Compound, Functional, Remark, Jump rate per path over the step edge to the lower terrace at 25 °C [s⁻¹], Jump rate per path over the step edge to the lower terrace at 100 °C [s⁻¹], Jump rate per path over the step edge to the lower terrace at 250 °C [s⁻¹], Jump rate per path over the step edge to the lower terrace at 400 °C [s⁻¹]
"Mg/Pt(100), single adatom at a close-packed step", transition-state theory on RPBE with r2SCAN+rVV10's prefactor, the same calculation in r2SCAN+rVV10 missed its lab check on barriers, 0.057, 37, 59000, 3.6e+06
isolated Fe adatom at the B-type step (triangular microfacet) on Pd(111), transition-state theory on PBEsol, "the same calculation in r2SCAN+rVV10 missed its lab check on barriers; the adatom is metastable, as it's lower once it enters or rearranges the surface", 0.043, 26, 39000, 2.3e+06